DFT results

With r2SCAN+rVV10, we obtain for TlLaGeS4 (P21/m, No. 11) a principal EFG component Vzz at the Tl site of 5.70 ×10²¹ V/m², a ηQ(Tl) of 0.18, a principal EFG component Vzz at the La site of 8.85 ×10²¹ V/m², a ηQ(La) of 0.95, a La quadrupolar coupling constant CQ (absolute value) of 44.1 MHz and a frequency of the uppermost La NQR line of 8.52 MHz.
Calculations on CaAg2Au (Cmcm, No. 63) with r2SCAN yield a principal EFG component Vzz at the Ca site of 2.00 ×10²¹ V/m², a ηQ(Ca) of 0.13, a Ca quadrupolar coupling constant CQ (absolute value) of 1.97 MHz, a frequency of the uppermost Ca NQR line of 0.422 MHz, a principal EFG component Vzz at the Ag site of 2.67 ×10²¹ V/m² and a ηQ(Ag) of 0.63.